HSE06 hybrid DFT predicts that ZrIn$_{3}$ [I4/mmm, no. 139] (r2SCAN structure) has a product ρλ of resistivity and mean free path (constant mean free path, along a) of 18.5 ×10⁻¹⁶ Ω m², a product ρλ of resistivity and mean free path (constant mean free path, along c) of 41.5 ×10⁻¹⁶ Ω m² and a product ρλ of resistivity and mean free path (constant mean free path, from the conductivity's mean over directions) of 22.7 ×10⁻¹⁶ Ω m². r2SCAN + spin-orbit coupling predicts that BaSb$_{2}$ [P2$_{1}$/m, no. 11] (r2SCAN structure, axes b < a < c) (remark: without dispersion, so weakly bound layers or chains may lie too far apart; its Fermi surface is small, so slight doping could change this greatly) has a product ρλ of resistivity and mean free path (constant mean free path, from the conductivity's mean over directions) of 299 ×10⁻¹⁶ Ω m².